DFT results

a-SiCN:H with 39 at.% H (modeled as Si₃₆N₂₂C₂₈H₅₄), one H2 molecule, at one cell's bottleneck, centred 2.03 Å from the nearest atom of the undisturbed glass, closest contact H to H 2.22 Å; r2SCAN on r2SCAN+rVV10 geometries (remark: not checked against measurements; the glass is a bond-switching model); barrier to permeation (highest point of the easiest path through the glass, relative to the free gas): 0.12 eV; barrier to diffusion (highest point of the easiest path through the glass, relative to the lowest site): 0.15 eV